Simulation summary

[r2SCAN+rVV10] NaNd2OsO6 (P2_1/c, monoclinic): ΔE_f = -2.67 eV per atom
[the RPA on formation and cohesion (on r2SCAN's orbitals)] Hf3C2O (C2/m): random-phase-approximation (RPA) formation energy = -1.64 eV per atom, cohesive energy E_coh from ACFDT-RPA = 7.59 eV per atom